Computed values

We ran DFT (r2SCAN) on the (10-10) IDB* in ZnO (zinc oxide) (P6_3mc) (p-type, carrier concentration 10×10²⁰ cm⁻³) (remark: not checked against measurements) and found that its fault energy per unit area is 163 mJ/m².
When a surface Al atom (bonded to 5 O; 1.5 Å below the adsorbate-free surface's top heavy atom) beside reacted SiMe3(OH) (split into C2H7OSi (on Al and O) and CH3 (on Al)) on pristine α-Al2O3(0001) (adsorption density 0.73 nm⁻²) is calculated with r²SCAN ΔSCF on r²SCAN+rVV10 geometries (remark: its lab check passed, but had no case like this; its calibration, in a metal, may not carry over; other products may be lower), the Al 2p3/2 core-electron binding energy (CEBE) from the adsorbate-free substrate's vacuum level on a scale anchored to one measured line is 78.93 eV.
When HI on Al-terminated Al3Ta(110) is calculated with optB88-vdW//rev-vdW-DF2 (remark: the same calculation in rev-vdW-DF2 missed its lab check on binding energies; some starts fell apart, so it may be short-lived), the free energy of adsorption with harmonic vibrational contributions at 200 °C and 10 Pa is 0.68 eV, the free energy of adsorption with harmonic vibrational contributions at 300 °C and 10 Pa is 0.89 eV and the free energy of adsorption with harmonic vibrational contributions at 400 °C and 10 Pa is 1.10 eV.
We ran PBEsol on r²SCAN geometries on Si migration by the vacancy mechanism in RuAl (Pm-3m) (on Al's site, paired with a vacancy of Al) (remark: not checked against measurements; a structure wasn't relaxed in its final electronic state; an upper bound; activation energies built on it missed their lab check) and found that its migration barrier in all three dimensions is 3.15 eV and its highest transition-state energy among the impurity hops, referenced to the ground-state impurity–vacancy complex is 2.83 eV.
We ran r²SCAN+rVV10 on an O atom (bonded to H and Si) of gaseous hydroxytrimethylsilane (SiMe3(OH)) (isolated molecule) and found that its d(O–H) is 0.96 Å and its d(O–Si) is 1.66 Å.
When interstitial P in B3 aluminum arsenide (chemical potentials referenced to the elemental phases) is calculated with r²SCAN with HSE06 band edges + a polaron self-interaction correction (remark: a lower state may be missing; not checked against measurements), the defect formation energy E^f for a mid-gap Fermi level is 3.24 eV and the ground-state defect charge for EF − EV = Eg/2 is 0.00 e.
We ran PBE0-D3(BJ)/SMD//B3LYP-D4 with 12 explicit outer waters on the aqueous deprotonation step [AsO2(OH)2]⁻ → [AsO3(OH)]²⁻ + H⁺ (remark: the same calculation in ωB97M-V/SMD missed its lab check; the method's mean absolute error on like measurements is 2.2 log units) and found that its −log Ka at 25 °C is 7.0.
When O bound to the Ta vacancy in TaC (tantalum carbide) (Fm-3m) is calculated with PBEsol on rescaled r²SCAN geometries (remark: not checked against measurements), the log₁₀(N_vac/N_host) for a trapped O fraction of 0.5 at T = 100 °C is -50.2, the log₁₀(N_vac/N_host) for a trapped O fraction of 0.5 at T = 400 °C is -28.5 and the log₁₀(N_vac/N_host) for a trapped O fraction of 0.5 at T = 800 °C is -18.4.
We ran B3LYP-D4/C-PCM on Si(OH)3-OSiH3 (SiO2 cluster model) + H2O at TS1 of aqueous Si-O bond cleavage (6 further explicit waters, in pure water, associative path; at this point: Si-O forms and H transfer) and found that its silicon–oxygen separation along the bond to the leaving group is 1.755 Å, its imaginary frequency (absolute value) is 496 cm⁻¹, its length of the partially formed Si-O bond is 1.850 Å and its attack angle relative to the bond to the leaving group is 178 degrees.
When a free-standing 0.45 nm thick (100) film of NiSi2 (Fm-3m) (3 atomic layers, both faces Si-terminated, 300 K, current along [001]) is calculated with PBEsol on rescaled r²SCAN geometries (remark: not checked against measurements), the ballistic conductance per unit width is 8.65 G₀/nm, the ballistic conductance normalised to cross-sectional area is 1.49 ×10¹⁵ S/m², the ballistic G/A as a fraction of the bulk value is 2.70 and the (σ/τ)/(σ/τ)_bulk at equal constant τ is 3.54.
When the gas-phase reaction GaCl2(NHMe) → GaHCl2 + HN=CH2 is calculated with PBE0-D3(BJ) (remark: not checked against measurements), the single-step enthalpy barrier at 298 K is 180.0 kJ/mol and the activation entropy ΔS‡ at T = 298 K and p = 1 bar for a single step is -14 J/(mol K).
When a Cl atom (in Cl3Hf; bonded to Hf; one of 2 alike) of the adsorbed product of the step O-H* + HfCl4 → O-HfCl3* + HCl on OH-terminated m-ZrO2(001) (7.5 bridging OH nm⁻²) (adsorption density 0.93 nm⁻²) is calculated with r²SCAN on r²SCAN+rVV10 geometries (remark: the product may have lower forms), the ground-state q_Bader(Cl) is -0.67 e, the final-state partial charge on Cl from Bader analysis, including the charge of the core hole is 0.08 e, the Bader electrons gained by the adsorbate upon core-hole creation (overestimates the charge transfer) is 0.20 and the spread of initial-state Cl 2p3/2 binding-energy shifts over like sites (maximum minus minimum) is 0.11 eV.
When the reaction C5H13O2Si* + H2O → C5H14O3Si + H* at a full inhibitor layer of trimethoxy(propyl)silane (bound by Si(nPr)(OMe)3 → SiC5H13O2* + CH2O* + ½ H2; 2.0 per nm²) on bare Mo(110) (1.54 nm² cell, gas at 10 Pa) is calculated with transition-state theory on rev-vdW-DF2//r²SCAN+rVV10 (remark: r2SCAN+rVV10 missed its lab check on layers' densities and losses; a higher saddle may lie on the way; a lower path may exist; with estimated vibrations), the decadic logarithm of the rate coefficient in s⁻¹ for reaction out of the adsorbed state at 250 °C is -4.5.
When the gas-phase oxidative addition Ru(dmbd)(CO)2 + Si2H6 → Ru(SiH3)2(dmbd)(CO)2 (dmbd: 2,3-dimethylbutadiene) is calculated with PW6B95-D3(BJ)//ωB97X-D3(BJ) (remark: the same calculation in ωB97M-V missed its lab check on transition metals' reaction enthalpies; the bond is only partly broken in the product), the enthalpy of reaction at 298 K is -139.0 kJ/mol.
When the reaction CH2CH* → C2H2* + H* on Si-terminated TiSi(210) (axes b < c < a) is calculated with r²SCAN+rVV10//rev-vdW-DF2 (remark: the same calculation in rev-vdW-DF2 missed its lab check), the forward activation barrier from the adsorbed reactant is 0.79 eV.
We ran rev-vdW-DF2//r²SCAN+rVV10 on the reaction [C2H5O]* + MoCl5 → Cl* + [C2H5O]MoCl4 at a full inhibitor layer of ethanol (bound by EtOH + OH* → C2H5O* + H2O; 5.6 per nm²), less one molecule per cell, on Cu2O(100) with 5.6 bridging OH per nm² (a model of copper's native oxide) (1.43 nm² cell) (remark: not checked against measurements; from a constrained structure, not a true saddle) and found that its energy of the transition state with respect to the separated reactants is -0.51 eV and its activation barrier relative to the adsorbed state is 0.59 eV.